Computed values

interstitial O near the interface of SiO2 on the polar faces of 4H-SiC (0.6 Å into the amorphous SiO2 from interface 2, the C face, (000-1), of 4H-SiC against SiO2, bonded to 2 Si at charge 0, bonded to 2 Si at charge -2) was studied in r2SCAN meta-GGA (remark: one site in one model; a metastable level in HSE06; includes a wider rearrangement of the stack; its rebonding leaves an atom further out short of a bond; the defect moves or rebonds away from this site; not converged with the cell's size; the same calculation in HSE06 missed its lab check), where its (-1/-2) charge transition level above the VBM of 4H-SiC equals 2.13 eV.